DFT results

Y₂CoPt (P4/mmm); PBEsol; longitudinal acoustic velocity (polycrystalline average) 4.181 km s⁻¹; S-wave velocity of the polycrystalline material 2.124 km s⁻¹; Debye temperature (elastic) 264.2 K
inverse perovskite La₃InO; MACE-MPA-0 (machine-learned potential); longitudinal acoustic velocity (polycrystalline average) 4.109 km s⁻¹; S-wave velocity of the polycrystalline material 2.305 km s⁻¹; Debye temperature (elastic) 257.9 K
C1b MnPtSn; MACE-MPA-0 (machine-learned potential); longitudinal acoustic velocity (polycrystalline average) 3.729 km s⁻¹; S-wave velocity of the polycrystalline material 1.639 km s⁻¹; Debye temperature (elastic) 201.4 K
NiTe2 (Pa-3), on the lattice of PdTe2; PBEsol; longitudinal acoustic velocity (polycrystalline average) 3.268 km s⁻¹; S-wave velocity of the polycrystalline material 1.812 km s⁻¹; Debye temperature (elastic) 209.2 K
SrCaFeGeO₆ (F4̄3m); CHGNet 0.3.0 (machine-learned potential); longitudinal acoustic velocity (polycrystalline average) 6.535 km s⁻¹; S-wave velocity of the polycrystalline material 3.224 km s⁻¹; Debye temperature (elastic) 476.2 K
RhIn₂ (Fm3̄m); PET-MAD-S 1.6 (machine-learned potential); longitudinal acoustic velocity (polycrystalline average) 3.915 km s⁻¹; S-wave velocity of the polycrystalline material 1.644 km s⁻¹; Debye temperature (elastic) 200.3 K
RhNi4 (I4/mmm); r2SCAN; longitudinal acoustic velocity (polycrystalline average) 6.103 km s⁻¹; S-wave velocity of the polycrystalline material 3.323 km s⁻¹; Debye temperature (elastic) 491.3 K
Cu₂Ge (Fm3̄m); SevenNet-0 (machine-learned potential); longitudinal acoustic velocity (polycrystalline average) 4.016 km s⁻¹; S-wave velocity of the polycrystalline material 1.228 km s⁻¹; Debye temperature (elastic) 168.4 K
blue gold (AuIn₂); PET-OMAD-S (machine-learned potential); longitudinal acoustic velocity (polycrystalline average) 2.946 km s⁻¹; S-wave velocity of the polycrystalline material 1.226 km s⁻¹; Debye temperature (elastic) 144.6 K [lab value: Debye temperature 187 K (CaF2 type, calorimetric, extrapolated to 0 K)]
Co₇Au (Fm3̄m); PBEsol (remark: doubtful: the cell is unstable against strain in DFT); longitudinal acoustic velocity (polycrystalline average) 5.779 km s⁻¹; S-wave velocity of the polycrystalline material 3.069 km s⁻¹; Debye temperature (elastic) 455.7 K
GaAl4PAs4 (Imm2); r2SCAN; longitudinal acoustic velocity (polycrystalline average) 6.113 km s⁻¹; S-wave velocity of the polycrystalline material 3.524 km s⁻¹; Debye temperature (elastic) 413.6 K
V₂W₃O₁₂ (Pbcn); PBEsol; longitudinal acoustic velocity (polycrystalline average) 4.694 km s⁻¹; S-wave velocity of the polycrystalline material 2.606 km s⁻¹; Debye temperature (elastic) 338.5 K
NpGa₂ (Fd3̄m); r2SCAN (remark: doubtful); longitudinal acoustic velocity (polycrystalline average) 3.700 km s⁻¹; S-wave velocity of the polycrystalline material 2.117 km s⁻¹; Debye temperature (elastic) 258.2 K
Rb₂SeCl₆ (Fm3̄m); PET-MAD-S 1.6 (machine-learned potential); longitudinal acoustic velocity (polycrystalline average) 2.915 km s⁻¹; S-wave velocity of the polycrystalline material 1.653 km s⁻¹; Debye temperature (elastic) 179.2 K
BaSrHgGe (F4̄3m), in the unit cell of BaSrHgSn; PBEsol; longitudinal acoustic velocity (polycrystalline average) 2.715 km s⁻¹; S-wave velocity of the polycrystalline material 1.631 km s⁻¹; Debye temperature (elastic) 166.3 K
Mn₆RuPd (Pm3̄); MACE-MPA-0 (machine-learned potential) (remark: not the ground state); longitudinal acoustic velocity (polycrystalline average) 4.130 km s⁻¹; S-wave velocity of the polycrystalline material 2.091 km s⁻¹; Debye temperature (elastic) 298.6 K
FeIn₄ (Im3̄m); PET-OMat-S (machine-learned potential); longitudinal acoustic velocity (polycrystalline average) 3.858 km s⁻¹; S-wave velocity of the polycrystalline material 2.090 km s⁻¹; Debye temperature (elastic) 242.9 K
TiFe₅ (F4̄3m); SevenNet-l3i5 (machine-learned potential); longitudinal acoustic velocity (polycrystalline average) 5.208 km s⁻¹; S-wave velocity of the polycrystalline material 2.788 km s⁻¹; Debye temperature (elastic) 401.1 K
MoNi₇ (Fm3̄m); EAM (force field); longitudinal acoustic velocity (polycrystalline average) 5.306 km s⁻¹; S-wave velocity of the polycrystalline material 2.751 km s⁻¹; Debye temperature (elastic) 407.4 K
B1 cadmium(II) oxide, in the unit cell of CaO; PET-OMat-S (machine-learned potential); longitudinal acoustic velocity (polycrystalline average) 4.581 km s⁻¹; S-wave velocity of the polycrystalline material 2.247 km s⁻¹; Debye temperature (elastic) 310.5 K [lab value: unstrained CdO (cubic, Fm-3m): Debye temperature 415 K]
BeHg3S4 (P-43m); PET-MAD-S 1.6 (machine-learned potential); longitudinal acoustic velocity (polycrystalline average) 3.737 km s⁻¹; S-wave velocity of the polycrystalline material 1.848 km s⁻¹; Debye temperature (elastic) 218.6 K
Sr₂CoPO₆ (Fm3̄m); PBEsol; longitudinal acoustic velocity (polycrystalline average) 7.275 km s⁻¹; S-wave velocity of the polycrystalline material 4.078 km s⁻¹; Debye temperature (elastic) 618.0 K
Cs₂RuI₆ (Fm3̄m); MACE-MPA-0 (machine-learned potential); longitudinal acoustic velocity (polycrystalline average) 1.584 km s⁻¹; S-wave velocity of the polycrystalline material 0.797 km s⁻¹; Debye temperature (elastic) 75.15 K
zinc blende ZnPo; LDA; longitudinal acoustic velocity (polycrystalline average) 3.053 km s⁻¹; S-wave velocity of the polycrystalline material 1.517 km s⁻¹; Debye temperature (elastic) 161.7 K